Simulation summary

Within PBE, FeRuSi2 [Fm-3m] is found to have a net spin moment of 0.00 μB/atom.